bcc elemental silver | DFT-PBE (remark: doubtful) | D(E) averaged from about 0.4 eV below to about 0.4 eV above EF: 0.280 states/eV per atom
YCo5 (P6/mmm), Fe substituting for Co (6-fold site), 3.33% Fe | DFT-PBEsol | D(E) averaged from about 0.4 eV below to about 0.4 eV above EF: 1.335 states/eV per atom | spin polarization ratio near the Fermi energy: -69.25 % | total spin magnetic moment of the cell: 43.77 Bohr magnetons | largest local magnetic moment (spin contribution): 2.535 Bohr magnetons
rhombohedral HgLi (R-3m) | PBE+D3 | D(E) averaged from about 0.4 eV below to about 0.4 eV above EF: 0.329 states/eV per atom
monoclinic IrTi3Si4 (Pm) | DFT-PBEsol | D(E) averaged from about 0.4 eV below to about 0.4 eV above EF: 0.546 states/eV per atom
trigonal Al2CaSi2 (P-3m1), point defect In_Si, 1 in 12 | AM05 | D(E) averaged from about 0.4 eV below to about 0.4 eV above EF: 0.207 states/eV per atom
rhombohedral Sn2Au7Cs4 (R-3m), point defect Al_Sn, 1 in 4 | DFT-r2SCAN | D(E) averaged from about 0.4 eV below to about 0.4 eV above EF: 0.231 states/eV per atom
rhombohedral Ga2NP (R3m), neutral point defect P_N, 28-atom cell | DFT-PBEsol (remark: doubtful) | D(E) averaged from about 0.4 eV below to about 0.4 eV above EF: 0.052 states/eV per atom
HfZrTiN3 (I4mm), O substituting for N (next to 4 Hf, 1 Ti and 1 Zr), 16.7% O | revTPSS | D(E) averaged from about 0.4 eV below to about 0.4 eV above EF: 0.369 states/eV per atom
trigonal GeSi3C3Sn (P3m1), neutral point defect C_Si (site 1 of 3), 32-atom cell | DFT-PBEsol | D(E) averaged from about 0.4 eV below to about 0.4 eV above EF: 0.135 states/eV per atom
tetragonal AlCu3 (P4/mmm), neutral point defect Al_Cu (site 2 of 2), 32-atom cell | DFT-PBE | D(E) averaged from about 0.4 eV below to about 0.4 eV above EF: 0.297 states/eV per atom
W7Mo (C2/m), neutral H interstitial, 32-atom cell | DFT-PBEsol | D(E) averaged from about 0.4 eV below to about 0.4 eV above EF: 0.502 states/eV per atom
monoclinic ordered Pt2Ge0.25Si0.75 (P2/m), neutral point defect V_Pt (next to 1 Ge, 6 Pt and 3 Si), 24-atom cell | DFT-r2SCAN | D(E) averaged from about 0.4 eV below to about 0.4 eV above EF: 0.298 states/eV per atom
trigonal Al2NbTi3C2 (P3m1), point defect N_C (next to 6 Ti), 1 in 8 | DFT-PBE (remark: doubtful: the average over energy may be far from the value at the Fermi level itself, and can even change the other way) | D(E) averaged from about 0.4 eV below to about 0.4 eV above EF: 0.371 states/eV per atom
zirconium carbosulfide MAX phase | DFT-PBEsol | D(E) averaged from about 0.4 eV below to about 0.4 eV above EF: 0.215 states/eV per atom
orthorhombic HgCs2GeCl6 (Amm2), neutral point defect V_Cl (next to 1 Ge and 1 Hg), 30-atom cell | DFT-PBE | D(E) averaged from about 0.4 eV below to about 0.4 eV above EF: 0.053 states/eV per atom
InZr2C MAX phase, point defect Al_In, 25% Al | DFT-PBEsol | D(E) averaged from about 0.4 eV below to about 0.4 eV above EF: 0.354 states/eV per atom
rock-salt yttrium monosulfide (Fm-3m) | DFT (LDA) | D(E) averaged from about 0.4 eV below to about 0.4 eV above EF: 0.404 states/eV per atom
tetragonal tungsten disilicide (I4/mmm), under -3.6% of biaxial strain in the (001) plane | WC | D(E) averaged from about 0.4 eV below to about 0.4 eV above EF: 0.156 states/eV per atom
tetragonal Ti6Hf2CN7 (I4/mmm), point defect Pb_Ti (next to 1 C and 5 N), 1 in 12 | DFT-PBEsol | D(E) averaged from about 0.4 eV below to about 0.4 eV above EF: 0.394 states/eV per atom
trigonal Pt2SnSe6 (P-3m1), neutral point defect V_Sn, 36-atom cell | r2SCAN+D3(BJ) | D(E) averaged from about 0.4 eV below to about 0.4 eV above EF: 0.378 states/eV per atom
rhombohedral PtTe (R-3m) | DFT (LDA) | D(E) averaged from about 0.4 eV below to about 0.4 eV above EF: 0.458 states/eV per atom
trigonal ordered W0.5Mo0.5N (P3m1) | DFT-PBEsol | D(E) averaged from about 0.4 eV below to about 0.4 eV above EF: 0.662 states/eV per atom
trigonal HfTe2 (hafnium ditelluride) (P-3m1), neutral point defect Hf_i, under +1.2% of biaxial strain in the (0001) plane, 27-atom cell | vdW-DF2 | D(E) averaged from about 0.4 eV below to about 0.4 eV above EF: 0.353 states/eV per atom
hcp Al (P63/mmc), In substituting for Al, 2.08% In | DFT-PBE (remark: doubtful) | D(E) averaged from about 0.4 eV below to about 0.4 eV above EF: 0.379 states/eV per atom
trigonal MoTiS2Se2 (P3m1), neutral point defect Mo_Ti, 24-atom cell | rev-vdW-DF2 | D(E) averaged from about 0.4 eV below to about 0.4 eV above EF: 0.357 states/eV per atom
tetragonal NiCoFe2 (P4/mmm), point defect Mn_Fe (next to 8 Co and 4 Fe), 16.7% Mn | DFT-PBEsol | D(E) averaged from about 0.4 eV below to about 0.4 eV above EF: 1.168 states/eV per atom | spin polarization ratio near the Fermi energy: -1.78 % | total spin magnetic moment of the cell: 15.67 Bohr magnetons | largest local magnetic moment (spin contribution): 2.517 Bohr magnetons
monoclinic SnC2Si2 (Cm) | DFT-r2SCAN | D(E) averaged from about 0.4 eV below to about 0.4 eV above EF: 0.209 states/eV per atom
Pt5S3Se7 (P3m1) | rev-vdW-DF2 | D(E) averaged from about 0.4 eV below to about 0.4 eV above EF: 0.278 states/eV per atom
orthorhombic WB4 (tungsten tetraboride) (Immm), neutral point defect H_i, 40-atom cell | DFT-PBEsol | D(E) averaged from about 0.4 eV below to about 0.4 eV above EF: 0.107 states/eV per atom
hexagonal ReHf3S8 (P-6m2) | PBE+D3(BJ) (remark: doubtful) | D(E) averaged from about 0.4 eV below to about 0.4 eV above EF: 0.282 states/eV per atom
tetragonal ordered Sr0.375Ca0.625 (I4/mmm) | DFT (LDA) | D(E) averaged from about 0.4 eV below to about 0.4 eV above EF: 1.122 states/eV per atom | highest Γ-point phonon frequency of the simulation cell: 163.9 cm⁻¹ | enthalpy of mixing ΔH_mix with respect to pure Fm-3m strontium and Fm-3m calcium: 12.02 meV atom⁻¹
1T-titanium diselenide, point defect P_Se, 5.56% P | PBE+D3(BJ) | D(E) averaged from about 0.4 eV below to about 0.4 eV above EF: 0.305 states/eV per atom